When the (10-10) surface of Bi2SmLi3 (space group P-3m1) (slab thickness = 8.1 Å) is calculated with DFT-PBEsol, the density of states within about 0.2 eV of the Fermi energy is 1.844 states/eV per atom, the spin polarization around the Fermi energy is 80.40 % and the maximum spin magnetic moment on a single atom is 5.612 Bohr magnetons.
We ran DFT-r2SCAN on the (001) surface of SnTi4Te8 (space group F-43m) (slab thickness = 11.2 Å) and found that its density of states within about 0.2 eV of the Fermi energy is 0.412 states/eV per atom, its spin polarization around the Fermi energy is 78.09 % and its maximum spin magnetic moment on a single atom is 0.954 Bohr magnetons.
When InAgCa2 (space group Fm-3m) is calculated with DFT (LDA), the density of states within about 0.2 eV of the Fermi energy is 0.652 states/eV per atom and the mean Fermi speed is 6.468 10⁵ m/s.
We ran DFT-HSE06 on the (100) surface of Al5Ni2TaTi2 (space group P4/mbm) (slab thickness = 4.3 Å) and found that its density of states within about 0.2 eV of the Fermi energy is 0.471 states/eV per atom.
When the (100) surface of SnPd6Te2 (space group I4mm) (slab thickness = 8.0 Å) is calculated with optB88-vdW, the density of states within about 0.2 eV of the Fermi energy is 0.587 states/eV per atom.
When the (11-20) surface of AuSn2Bi (space group R3m) (8.5 Å film) is calculated with MVS (remark: doubtful), the density of states within about 0.2 eV of the Fermi energy is 0.526 states/eV per atom.
We ran BEEF-vdW on ZrNiSi2 (space group Cmcm) and found that its density of states within about 0.2 eV of the Fermi energy is 0.203 states/eV per atom.
We ran DFT-r2SCAN on the (101) surface of Cu2SiSe4 (space group I-42m) (9.5 Å film) and found that its density of states within about 0.2 eV of the Fermi energy is 0.728 states/eV per atom.
We ran DFT-r2SCAN on the (110) surface of PtIrSc2 (space group P4/mmm) (slab thickness = 6.8 Å) (remark: doubtful) and found that its density of states within about 0.2 eV of the Fermi energy is 0.601 states/eV per atom.
We ran DFT (LDA) on the (110) surface of Co5GaAl4 (space group P4/mmm) (8.0 Å film) and found that its density of states within about 0.2 eV of the Fermi energy is 0.758 states/eV per atom.
When the (110) surface of B2 HfRu (space group Pm-3m) (9.1 Å film) is calculated with DFT-r2SCAN, the density of states within about 0.2 eV of the Fermi energy is 0.567 states/eV per atom.
We ran BEEF-vdW on the (100) surface of RhIr3 (space group I4/mmm) (slab thickness = 7.6 Å) and found that its density of states within about 0.2 eV of the Fermi energy is 1.609 states/eV per atom.